DFT results

Compound	Symmetry	System	Functional	Remark	γ-surface energy at the full slip vector, atoms relaxed only perpendicular to the slip plane [mJ/m²]
cubic rhodium aluminide	#221	glide on (110) with slip vector 1/2[1-11], 3% out-of-plane compression, with work against the resulting constant stress counted in the energy	RPBE on r²SCAN geometries	not checked against measurements	1503
NiGa	Pm-3m	slip by 1/2[1-11] on (110)	PBEsol on r²SCAN geometries	not checked against measurements	521
IrAl	Pm-3m	slip by 1/2[1-11] on (110), under 3% compressive strain along the plane's normal, counting the work against that constant stress	LDA on r²SCAN geometries	not checked against measurements	1847